Calculated properties

NO adsorbed on the Ru(0001) surface precovered with 2.0 × 10^14 CH2CHCHCH2/cm² (slab area 1.02 × 10⁻¹⁴ cm² per cell) was studied in rev-vdW-DF2, where its shortest N-Ru distance (adsorbate N, surface Ru) equals 2.00 Å and its intramolecular N–O bond length of the adsorbed species equals 1.25 Å.